Simulation summary

According to DFT (r2SCAN), SrPdO3 (Cmcm, #63) (600 K) has a lattice thermal conductivity (a) of 18 W/(m K), a lattice thermal conductivity (b) of 6.5 W/(m K) and a lattice thermal conductivity (c) of 10 W/(m K). At the DFT (r2SCAN) level, LaTaN3 (Cm, #8) (600 K) shows a lattice thermal conductivity (a) of 3.0 W/(m K), a lattice thermal conductivity (b) of 5.2 W/(m K) and a lattice thermal conductivity (c) of 2.7 W/(m K). According to DFT (r2SCAN), BaRhSbO6 (P312, #149) (600 K) has a lattice thermal conductivity of 2.4 W/(m K), an isotopically pure lattice thermal conductivity of 2.4 W/(m K), a lattice thermal conductivity in 100 nm grains of 2.1 W/(m K), a lattice thermal diffusivity of 0.97 mm²/s, an isochoric heat capacity of 2.49 MJ/(m³ K) and a heat capacity weighted anharmonic linewidth percent of frequency of 3.8. At the DFT (r2SCAN) level, Mg3BiN (Pm-3m) (at 300 K) shows a lattice thermal conductivity of 6.6 W/(m K), an isotopically pure lattice thermal conductivity of 6.8 W/(m K), a lattice thermal conductivity in 100 nm grains of 4.5 W/(m K), a lattice thermal diffusivity of 3.1 mm²/s, an isochoric heat capacity of 2.14 MJ/(m³ K) and a heat capacity weighted anharmonic linewidth percent of frequency of 1.9. At the DFT (r2SCAN) level, MgScInS4 (Imma) (at 600 K) shows a lattice thermal conductivity (a) of 4.2 W/(m K), a lattice thermal conductivity (b) of 4.2 W/(m K) and a lattice thermal conductivity (c) of 4.0 W/(m K). At the DFT (r2SCAN) level, AgAuSe4 (P2/c, #13) (300 K) shows a lattice thermal conductivity (a) of 1.5 W/(m K), a lattice thermal conductivity (b) of 0.80 W/(m K) and a lattice thermal conductivity (c) of 2.0 W/(m K). According to r²SCAN+rVV10, Sr5CaTe6 (C2/m, #12) (600 K) has a lattice thermal conductivity (a) of 3.4 W/(m K), a lattice thermal conductivity (b) of 3.1 W/(m K) and a lattice thermal conductivity (c) of 3.4 W/(m K). At the r²SCAN+U level, Sr3LaMnCrO8 (Amm2, #38) (600 K) shows a lattice thermal conductivity of 3.0 W/(m K), an isotopically pure lattice thermal conductivity of 3.0 W/(m K), a lattice thermal conductivity in 100 nm grains of 2.4 W/(m K), a lattice thermal diffusivity of 1.0 mm²/s, an isochoric heat capacity of 2.99 MJ/(m³ K) and a heat capacity weighted anharmonic linewidth percent of frequency of 5.0.